According to PBE0-D3(BJ)//ωB97X-D3(BJ), the gas-phase dissociation Nb(NMe2)4 → Nb(NMe2)3 + NMe2 (remark: not checked against measurements) has a bond dissociation energy at 0 K of 3.45 eV. According to r²SCAN-D4//ωB97X-D3(BJ), the gas-phase dissociation CH2 → CH + H (remark: not checked against measurements) has a bond dissociation energy at 0 K of 4.69 eV. At the PBE0-D3(BJ)//ωB97X-D3(BJ) level, the unimolecular decomposition of SeI4(g) to SeI3(g) and I(g) (remark: not checked against measurements) shows a bond dissociation energy at 0 K of 0.67 eV. According to PBE0-D3(BJ)//ωB97X-D3(BJ), the reaction Ru(CO)4(OH2)(g) → Ru(CO)4(g) + H2O(g) (remark: not checked against measurements) has a bond dissociation energy at 0 K of 0.27 eV.